First-principles data

At the DFT-PBEsol level, YLuSi2 (Pm) shows a bulk modulus of 100 GPa. According to DFT-PBEsol, Hf3Mn2Fe (P4/mmm) has a bulk modulus of 174 GPa. At the PET-MAD-S 1.6 (machine-learned potential) level, Ga5Al2N5P2 (Cm) shows a bulk modulus of 148 GPa. According to SevenNet-l3i5 (machine-learned potential), Co3CuNi4 (P2/m) has a bulk modulus of 209 GPa. At the DFT-PBEsol level, Y6RuRh5 (Cmmm) shows a bulk modulus of 123 GPa. At the SevenNet-0 (machine-learned potential) level, Mg2YAg (Imm2) shows a bulk modulus of 48 GPa. At the DFT (r2SCAN) level, Mn9Si2Ge (P-3m1) shows a bulk modulus of 68 GPa. According to PET-OMat-S (machine-learned potential), RuPd7Pt (Imm2) has a bulk modulus of 165 GPa. According to DFT-PBEsol, ordered TiAuAl0.75In0.25 (Imm2) has a bulk modulus of 140 GPa. According to DFT-PBEsol, RbNaCuP (P2_1/m) has a bulk modulus of 19 GPa. At the DFT-PBEsol level, RhAg2Zn5 (I4/mmm) shows a bulk modulus of 131 GPa. According to DFT-PBEsol, CaRhIrSn2 (P4/nmm) has a bulk modulus of 115 GPa.